Computed values

amorphous InGaZnO₄ (a-InGaZnO₄), Ga atom (bonded to 4 O; 2.47 Å from the defect) at interstitial H (charge +1; as a hydroxyl; nearest metals In at 2.5 Å, Ga at 2.5 Å, Zn at 2.5 Å, In at 2.5 Å and In at 3.0 Å) by DFT-r2SCAN (remark: such values missed their lab check; a learned potential made the glass) -> ⁷¹Ga quadrupole coupling constant (C_Q) 26.9 MHz, electric-field-gradient (EFG) asymmetry η 0.39